Simulation summary

r2SCAN on r2SCAN+rVV10 geometries gives intact adsorbed BCl3 on clean monoclinic HfO2(001) surface (0.95 nm⁻² coverage) (remark: the surface is metastable, as it has a lower form; at best metastable, as a reacted form is lower; a bond of the surface opens) an adsorbate-induced VL shift vs. the surface before adsorption of 0.37 eV.